Simulation summary

Task: estimate the r²SCANh result for TlCuZn10S12 (Cm).
Answer: theoretical band gap 1.10 eV

Q: What does hybrid DFT (HSE06) give for SrTi3O7 (P21/m)?
A: The theoretical band gap is 4.60 eV.

Q: What does hybrid DFT (HSE06) give for ZnSn2Se5 (P-1)?
A: The theoretical band gap is 0.91 eV.

Q: What does hybrid DFT (HSE06) give for KNa7(C2O4)4 (P1)?
A: The theoretical band gap is 5.03 eV.